At the r²SCAN+rVV10 level, the band of the bend of CH bonded to two C (mixed with the skeletal bend at CH bonded to two C and Hf; the 4th highest in wavenumber of 7 such; one mode per cell) at the reacting site after the step O-H* + Hf(MeCp)2Me(OMe) → O-Hf(MeCp)2(OMe)* + CH4 on hydroxylated α-Al₂O₃(0001) surface with 15.3 bridging OH groups per nm² (1.4 nm² cell) (remark: such values missed their lab check in r2SCAN+rVV10; the product may have lower forms) shows a band position (harmonic approximation) of 959 cm^-1.

According to HISS, amorphous gallium zinc oxide (1:1 Ga:Zn) with one O replaced by N (at an O site originally bonded to Ga at 1.83 Å, Zn at 1.97 Å, Zn at 2.07 Å, Zn at 2.31 Å) (remark: a learned potential made the glass; not checked against measurements, and a related check on crystals missed; a single hole may be bound too weakly; one site in one model) has a defect correlation energy U_eff of 0.57 eV.

According to ωB97M-V//ωB97X-D3(BJ), gaseous SiF3(SMe) (name: trifluoro(methanethiolato)silane) (remark: not checked against measurements) has a vertical IE of 10.23 eV, an adiabatic IP of 9.77 eV and an adiabatic electron affinity for forming the anion as weakly bound fragments of 0.68 eV.

According to r2SCAN meta-GGA, an O atom (bonded to 1 In and 3 Ga; 2.93 Å from the defect) at interstitial H (charge -1; as H on metal; nearest metals Ga at 1.5 Å, Zn at 2.5 Å, In at 2.6 Å, Zn at 2.9 Å and In at 3.3 Å) in melt-quenched amorphous InGaZnO₄ (quench rate 270 K/ps) (remark: such values missed their lab check; a learned potential made the glass; usually not the lowest form at this charge) has an electric quadrupole coupling constant C_Q of the O-17 nucleus of 2.23 MHz and an asymmetry ηQ of the quadrupole coupling tensor of 0.25.

According to scalar-relativistic r²SCAN, an isolated pair of neutral Be and Kr atoms (lowest electronic state found) has a HOMO level at 0.35 Å separation of -3.01 eV, a HOMO level at 0.4 Å separation of -2.59 eV, a HOMO level at 0.45 Å separation of -2.48 eV, a HOMO level at 0.5 Å separation of -2.47 eV, a HOMO level at 0.6 Å separation of -2.40 eV and a HOMO level at 0.7 Å separation of -3.20 eV.

At the DFT (PBEsol) level, a Cd dopant on a Ni site in nickel disilicide (NiSi₂) (Fm3̄m, no. 225) (remark: not checked against measurements) shows a principal value of the isotropic elastic dipole tensor, P (positive = expansive) of 21.1 eV.

At the optB88-vdW//r²SCAN+rVV10 level, the reaction Si-H* + SiH3Me → Si-SiH2Me* + H2 (SiH3Me = methylsilane) on H-passivated Si(100)-2×1 with each dimer atom bonded to one H (1.18 nm² cell) (remark: r2SCAN+rVV10 missed its lab check on barriers) shows a transition-state energy relative to the adsorbed state of 2.28 eV and a transition-state energy relative to the separated reactants of 1.95 eV.

According to harmonic transition-state theory on rev-vdW-DF2, RuF* → Ru* + F* on Ru(0001) (remark: this method missed its lab check on barriers) has a log10 k_fwd (s⁻¹) at 200 °C of 1.0, a log10 k_fwd (s⁻¹) at 300 °C of 3.1, a log10 k_fwd (s⁻¹) at 400 °C of 4.5 and a log10 of the backward rate constant in site⁻¹ s⁻¹ at 300 °C and unit coverages of 9.3.

According to DFT (PBEsol), perovskite SrTiO3 with 1 Ba for Sr in 4 formula units ((111) film at -2% biaxial strain, space group Pm, pseudocubic axes a ≤ b ≤ c, single domain at 0 K and fixed strain) (remark: the same calculation in r2SCAN+rVV10 missed its lab check; functionals disagree on how polar it is; for one orientation of the dopants; seems to include a switch that may be irreversible; the cell is polar, so this may be a frozen ferroelectric's response; omits the quantum motion that keeps real SrTiO3 non-polar) has a large-signal out-of-plane permittivity over ±1 MV/cm of 330, an out-of-plane induced polarization at 1 MV/cm (stiffer sense) of 11.61 μC/cm² and a stored energy density U (E = 1 MV/cm, out of plane, stiffer polarity) of 4.91 J/cm³.

According to r2SCAN meta-GGA, a pair made of a C dopant on an O site and a Ge dopant on a Zr site in monoclinic zirconium dioxide (P2₁/c, no. 14) (charge -2, on the O site with 4 Zr at 2.15 to 2.27 Å) (remark: such values missed their lab check) has a ΔEB(O 1s) w.r.t. perfect bulk (initial-state approx., 1 atom, 2.2 Å from defect center) of 0.05 eV, a ΔEB(O 1s) w.r.t. perfect bulk (initial-state approx., 1 atom, 2.4 Å from defect center) of 0.05 eV, an initial-state O 1s ΔBE referenced to the defect-free host (1 atom, distance to defect center 2.6 Å, algebraic minimum over 2 nonequivalent sites at that distance) of -0.98 eV, an initial-state ΔEB(O 1s) w.r.t. perfect crystal (one atom at r = 2.6 Å from defect center, higher-valued of 2 site types at this r) of -0.75 eV, a ΔEB(O 1s) w.r.t. perfect bulk (initial-state approx., 1 atom, 2.8 Å from defect center) of 0.10 eV and an initial-state O 1s ΔBE referenced to the defect-free host (1 atom, distance to defect center 3.1 Å, algebraic minimum over 2 nonequivalent sites at that distance) of -0.86 eV.

According to HSE06 hybrid DFT, the Mo-Al compound MoAl₅ (P6₃22, no. 182) (r2SCAN structure) has a Sharvin conductance per unit area through the (0001) plane of 0.270 ×10¹⁵ S/m², a Sharvin conductance per unit area through the (101̄0) plane of 0.301 ×10¹⁵ S/m², a Sharvin conductance per unit area through the (112̄0) plane of 0.305 ×10¹⁵ S/m² and a Sharvin conductance per unit area through the (101̄1) plane of 0.288 ×10¹⁵ S/m².

At the DFT (PBEsol) level, polar orthorhombic (Pca21) Hf0.5Zr0.5O2 with Sb on 18.8% of the cation sites and compensating vacancies on 4.69% of the O sites (stress-free, one quasi-random Hf13Zr13Sb6O61 cell, single domain, axis 1 the long one and 3 along the polarization as counted from fluorite) (remark: not checked against measurements; uncertain, as one strain is very soft) shows a piezoelectric modulus d33 of -1.5 pm/V, a piezoelectric modulus d31 of -4.6 pm/V, a piezoelectric modulus d32 of -2.7 pm/V, a piezoelectric modulus d15 of -7.7 pm/V and a piezoelectric modulus d24 of 5.9 pm/V.

At the RPBE + transition-state theory with a kT/h prefactor level, a Si DB backed by three Si atoms near the Si(001)/Si₂N₂O interface (1.0 Å into the Si from interface 2, total charge 0, reaction: Si-H → bare Si + H in a nearby bond) (remark: one path at one site in one model; the same calculation in HSE06 missed its lab check) shows a lg(kf/s⁻¹), ZPE-corrected, at 125 °C of -13.8, a lg(kf/s⁻¹), ZPE-corrected, at 400 °C of -2.7, a log10 of the backward rate constant in s⁻¹, including ZPE correction, at 125 °C of 7.7 and a log10 of the backward rate constant in s⁻¹, including ZPE correction, at 400 °C of 10.0.

According to optB88-vdW//rev-vdW-DF2, the elementary step CH₂NCH₂* + * → CH₂NCH* + H* on Ir(111) (remark: not checked against measurements) has a ΔE_rxn (species adsorbed separately) of -0.24 eV.

According to r²SCAN+rVV10, the reaction MoOF4 → MoF4* + O* on bare Mo(110) surface (1.12 nm² cell) (remark: this method missed its lab check on barriers; a higher saddle may lie on the way; a lower path may exist) has a transition-state energy relative to the separated reactants of -4.09 eV and a largest barrier from any local minimum along the path of 0.07 eV.

At the r2SCAN meta-GGA level, the (224̄1) twin interface in WC-type MoP shows a shortest molybdenum-molybdenum distance of 2.78 Å, a closest Mo-P approach of 2.27 Å and a shortest phosphorus-phosphorus distance of 2.65 Å.

According to PBEsol + Boltzmann transport with a constant relaxation time, the Ti-Ir compound TiIr (P4/mmm, no. 123) (r2SCAN structure) (remark: the same calculation in r2SCAN missed its lab check on Hall coefficients for a constant mean free path; the lattice has imaginary phonons at 295 K in one or more functionals; the mean Hall coefficient's sign depends on the scattering that is assumed) has a low-field Hall coefficient R0 for H ∥ a at T = 295 K of 0.713 ×10⁻¹⁰ m³/C, an initial slope dρ_H/dB of the ordinary Hall resistivity at 295 K for B ∥ c (negative if electron-like) of 0.940 ×10⁻¹⁰ m³/C and an orientationally averaged weak-field ordinary Hall coefficient at 295 K of 0.788 ×10⁻¹⁰ m³/C.

According to DFT (PBEsol), SrHfO₃ perovskite (2 N_O + 1 O vacancy per 8 f.u.) (lowest arrangement found, stress-free, space group P1, pseudocubic axes a ≤ b ≤ c) (remark: the same calculation in r2SCAN+rVV10 missed its lab check) has a soft-mode frequency along the a axis of 200 cm^-1, a soft-mode wavenumber along b of 90 cm^-1, a c-axis soft-mode frequency of 42 cm^-1, a soft-mode fraction of the ionic dielectric tensor component ε_ion,aa of 0.09, a relative weight of the soft mode in the phonon part of the permittivity (E ∥ b) of 0.12 and a soft-mode dielectric strength normalised to the sum over all polar phonons (E ∥ c) of 0.09.

According to PBE0-D3(BJ)//ωB97X-D3(BJ), the unimolecular decomposition of PH₂F(g) to PHF(g) and H(g) (remark: not checked against measurements) has a BDE at 0 K of 3.17 eV.

According to ωB97M-V//ωB97X-D3(BJ), gaseous HfCl(NH3) (name: amminechlorohafnium) (remark: not checked against measurements; spin-contaminated) has a vertical IE of 5.87 eV and an adiabatic IP of 5.80 eV.

According to r²SCAN with a full core hole, the mean spectrum of 8 random O atoms in amorphous In-Ga-Zn oxide (In:Ga:Zn = 1:3:2) (defect-free, quenched sample 2, 1 eV broadening, energy scale calibrated to ZnO's measured peak) (remark: such values missed their lab check; a learned potential made the glass) has an oxygen K-edge photoabsorption onset (defined by σ reaching 0.25 Mb) of 532.44 eV, an intensity-weighted mean energy of the O K-edge absorption (528–548 eV) of 538.60 eV and an O K-edge absorption peak energy (single peak) of 534.6 eV.

According to ωB97M-V//ωB97X-D3(BJ), the gas-phase ion-pair formation e⁻ + Y(OMe)3 → Y(OMe)2⁺ + OCH3⁻ + e⁻ (remark: not checked against measurements) has a thermochemical threshold Eth(0 K) of 8.69 eV.

At the r²SCAN+rVV10 level, one He atom in amorphous phase of Si₂N₂O (at one cell's lowest site, centred 2.76 Å from the nearest atom of the undisturbed glass, closest contact He to N 2.78 Å, at rest) (remark: a learned potential made the glass) shows a highest harmonic frequency from the guest-only partial Hessian of 240 cm^-1, a 2nd largest harmonic wavenumber of the guest species with the host immobilized of 160 cm^-1 and a 3rd highest harmonic frequency of the guest (host atoms fixed) of 70 cm^-1.

At the RPBE on rescaled rev-vdW-DF2 geometries level, an interstitial hydrogen impurity just beneath the (111) face of rhodium (the most weakly bound atom of an adsorbed layer of 10.6 H atoms/nm² (6 per cell), with the others left on the surface, most stable site 2.15 to 4.3 Å deep) (remark: the same calculation in rev-vdW-DF2 missed its lab check on pure metals) shows a relative energy vs. surface H of 0.72 eV.